First-principles data

## one adsorbed platinum atom at a step with a triangular microfacet (B type) on the (111) surface of aluminum
transition-state theory on PBEsol with r²SCAN+rVV10's prefactor results
remark: the same calculation in r2SCAN+rVV10 missed its lab check on barriers; the adatom is metastable, as it's lower once it enters or rearranges the surface; the prefactor is assumed, and may be tenfold off
step-edge diffusion hop rate per path along the lower side of the step at 25 °C: 6600 s⁻¹
step-edge diffusion hop rate per path along the lower side of the step at 100 °C: 340000 s⁻¹
step-edge diffusion hop rate per path along the lower side of the step at 250 °C: 3e+07 s⁻¹
step-edge diffusion hop rate per path along the lower side of the step at 400 °C: 3.7e+08 s⁻¹

## single chromium adatom at an A-type step, with its square microfacet, on Ru(0001)
transition-state theory on r²SCAN+rVV10 with PBEsol's prefactor results
remark: this method missed its lab check on barriers; functionals disagree on its spin; the slab's magnetism may be an artefact
step-edge diffusion hop rate per path along the lower side of the step at 25 °C: 23000 s⁻¹
step-edge diffusion hop rate per path along the lower side of the step at 100 °C: 1.1e+06 s⁻¹
step-edge diffusion hop rate per path along the lower side of the step at 250 °C: 8.8e+07 s⁻¹
step-edge diffusion hop rate per path along the lower side of the step at 400 °C: 1e+09 s⁻¹